capacitor at V = 0 (film: wurtzite Al0.67Sc0.33N (0001), both electrodes: TiN (111) with Ti termination), 8 cation planes thick, ordered alloy with zigzag chains of the rarer cation, rock-salt TiN strained to fit the film, single domain, with 1/3 O added for each outermost cation at its top interface, polarized toward the top interface; PBEsol with a finer k-mesh on r2SCAN+rVV10 geometries (remark: not checked against measurements; the electrode is strained by up to 5.6%; includes any change in the interface's reconstruction); formation energy of the O-rich interface from the stoichiometric one, referenced to O2 at 0 K without correction: -4.87 eV per O added